The etch step (*O)3Si(CF3) + HCl(g) → (*O)3SiCl + CHF3(g) (HCl replacing CF3) on (101)-oriented α-cristobalite SiO$_2$ with 4.9 single surface silanol groups per square nanometer (1.63 nm² surface cell) was studied in transition-state theory on HSE06-D3(BJ)//r2SCAN+rVV10 with a CCSD(T) cluster correction (remark: r2SCAN+rVV10 missed its lab check on barriers), where its log10 of the rate constant in s⁻¹ for reaction from the adsorbed state at 25 °C equals -39.0, its log10 of the rate constant in s⁻¹ for reaction from the adsorbed state at 250 °C equals -16.9 and its log10 of the rate constant in s⁻¹ for reaction from the adsorbed state at 600 °C equals -5.2.